First-principles data

| Formula | Space group | System | Functional | Result |
|---|---|---|---|---|
| ordered Cd0.25Hg0.75Te | R3m | at 1 GPa | r2SCAN | theoretical band gap 0.00 eV |
| WMoIrCo | Pmmm | -1.2% biaxial strain in the (001) plane | r2SCAN | average DOS within approximately ±0.2 eV of the Fermi level 0.525 states/eV per atom; mean Fermi velocity ⟨vF⟩ 6.164 10⁵ m/s; strain energy 7.235 meV per atom; average in-plane normal stress (+ tensile, − compressive) -6.949 GPa |
| Ga2AlB3N2P4 | Cm | +0.75% biaxial strain in the (001) plane | r²SCANh | theoretical Eg^dir 1.028 eV |
| BiSF | Pnma | - | SCAN+rVV10 | cell volume per atom 18.6 Å^3/atom |